{"compound": "C7Si", "space_group": "P-43m", "method": "LDA", "remark": "doubtful: it includes the strain energy of another functional's geometry", "heat of formation [eV/atom]": 0.42}